Calculated properties

formula & space group & system & method & remark & energy of substitution [eV] \\
\hline
GeSi3C3Sn & Pm & Bi substituting for Sn, 1 in 4 & PBEsol+D3(BJ) & doubtful: it includes the strain energy of another functional's geometry & 1.24 \\
Cd5Hg3Se6Te2 & P1 & Bi substituting for Te (next to 2 Cd and 2 Hg), 1 in 4 & LDA & doubtful: it includes the strain energy of another functional's geometry & 1.44 \\
C$_2$Hf$_4$N$_5$Zr$_3$ & Cm & phosphorus atom occupying a carbon lattice site (next to 3 Hf and 3 Zr), substituted fraction x = 1/6 & HSE06 & doubtful: it includes the strain energy of another functional's geometry & 1.19 \\
K2Li3I5 & C2/m & Zn substituting for Li (4-fold site), 1 in 9 & rMS-RPBEl & doubtful: it includes the strain energy of another functional's geometry & 3.09 \\